## step HCOOH* + F* → HCOO* + HF* on Mo(110) with a preadsorbed F coverage of 7.1 nm⁻², 1.12 nm² surface supercell
r²SCAN+rVV10//rev-vdW-DF2 results
remark: the same calculation in rev-vdW-DF2 missed its lab check on clean surfaces' barriers; the layer rearranges into a higher form than its reference, and a lower one may exist
E_act vs. separately adsorbed reactants: 0.46 eV
coverage-induced shift of the transition-state energy from its clean-surface value, both relative to the gas phase: 0.28 eV

## methylated amorphous SiO₂ with 2.8 × 10¹⁴ Si-CH₃/cm² and 1.4 × 10¹⁴ OH/cm² (SiOCH model), reaction [C4H10O3Si]H* + Ru(EtCp)2 → [C4H10O3Si]Ru(EtCp)* + EtCpH (Ru(EtCp)2 = bis(ethylcyclopentadienyl)ruthenium) at a full inhibitor layer of butyltrihydroxysilane (bound by Si(nBu)(OH)3 → SiC4H11O3* + H*; 2.8 per nm²), less one molecule per cell,, lateral cell area 1.45 nm², under 10 Pa of gas
transition-state theory on HSE06-D3(BJ)//r²SCAN+rVV10 results
remark: not checked against measurements; one patch of a glass that a learned potential made; the separated products may be too high; the slab may have a lower form; with estimated vibrations
activation energy from the local Arrhenius slope for gaseous product desorption at 250 °C: 1.01 eV
common logarithm of k_des in s⁻¹ for the volatile product at 250 °C: 9.5

## antipolar orthorhombic (Pbca) HfO2 with Al on 6.25% of the cation sites and Nb on 6.25% of the cation sites, stress-free, one quasi-random Hf28Al2Nb2O64 cell
GGA-PBEsol results
remark: not checked against measurements
shortest edge length of the pseudo-cubic unit cell: 4.959 Å
second-longest pseudocubic lattice parameter: 5.023 Å
longest pseudocubic lattice parameter: 5.188 Å

## gas-phase reaction SiMe3(OiPr) → SiHMe3 + Me2CO
r²SCAN-D4//PBE0-D3(BJ) results
remark: not checked against measurements
reaction enthalpy at 298 K: 152.2 kJ/mol

## amorphous InGaZnO_x (In/Ga/Zn molar ratio 5/1/6), interstitial H (charge 0; with a neutral H atom or a hole on O)
r²SCAN results
remark: not checked against measurements; a learned potential made the glass; such forms are almost never the stable ones; most sites ionize in HSE06
rms width of the whole ESR spectrum from In, Ga and H hyperfine splittings (mean of 10 sites): 15.2 mT
σ of the entire EPR pattern (In, Ga and H hfs), min of 10 sites: 8.2 mT
rms width of the whole ESR spectrum from In, Ga and H hyperfine splittings (largest of 10 sites): 23.8 mT
1σ scatter over 10 sites in the square root of the second central moment of the full ESR spectrum from In, Ga and H hyperfine splittings: 4.6 mT

## N on O's site in amorphous In-Ga-Zn oxide (In:Ga:Zn = 1:1:2), at an O site originally bonded to Zn at 1.97 Å, In at 2.12 Å, In at 2.17 Å, In at 2.30 Å, Fermi level at the conduction band minimum, against ½N2 and ½O2
DD-PBE0 results
remark: a learned potential made the glass; not checked against measurements, and a related check on crystals missed; a single hole may be bound too weakly; one site in one model
ΔE_f (charge 0): 4.82 eV

## neutral Ne atom interacting with a neutral Ba atom in vacuum, unrestricted formalism, lowest electronic state obtained
scalar-relativistic r²SCAN results
2M_S at R = 1.2 Å: 0.00
2M_S at R = 1.3 Å: 0.00
2M_S at R = 1.4 Å: 0.00
2M_S at R = 1.5 Å: 0.00
2M_S at R = 1.6 Å: 0.00
2M_S at R = 1.8 Å: 0.00

## InGaZnO₄ (amorphous, low density, 4.75 g/cm³), O atom (bonded to 2 In and 1 Zn at 1.93 to 2.06 Å), non-defective cell, melt-quench realization 4
LAK on r²SCAN geometries results
remark: such values missed their lab check; a learned potential made the glass
nuclear quadrupole coupling constant C_Q of ¹⁷O: 5.19 MHz

## gas-phase reaction ZrCl3(NHEt) → ZrHCl3 + HN=CHMe
CCSD(T)//PBE0-D3(BJ) results
remark: not checked against measurements; the saddle lies below the separated products
H_TS − H_reactants at 298 K, single step: 163.0 kJ/mol

## oxygen interstitial defect in amorphous In-Ga-Zn oxide of metal composition In:Ga:Zn = 1:3:6, at a site where it rests at charge 0 as a peroxide ion, with O bonded to Ga at 2.25 Å, In at 2.27 Å, and O bonded to Ga at 1.92 Å, Zn at 2.03 Å, Zn at 2.27 Å, Fermi level at the conduction band minimum, against ½O2
HISS results
remark: a learned potential made the glass; not checked against measurements, and a related check on crystals missed; one site in one model
ΔE_f (charge 0): 0.80 eV
ΔE_f (charge -2): -2.03 eV

## neutral O atom interacting with a neutral Cs atom in vacuum, lowest electronic state found, relative to the separated-atom limit
scalar-relativistic ωB97M-V results
remark: not checked against measurements
two-body interaction energy at 1.1 Å separation: 41.79 eV
two-body interaction energy at 1.2 Å separation: 23.88 eV
two-body interaction energy at 1.3 Å separation: 13.11 eV
two-body interaction energy at 1.4 Å separation: 6.682 eV
two-body interaction energy at 1.5 Å separation: 2.854 eV
two-body interaction energy at 1.6 Å separation: 0.549 eV

## gas-phase reaction SnH3(OMe) → SnH3 + OMe
a collision-limit estimate on r²SCAN-D4//PBE0-D3(BJ) results
remark: not checked against measurements
log10 of an upper bound on the high-pressure rate constant in s⁻¹ at 200 °C: -14.8
log10 of an upper bound on the high-pressure rate constant in s⁻¹ at 300 °C: -9.1
log10 of an upper bound on the high-pressure rate constant in s⁻¹ at 400 °C: -5.1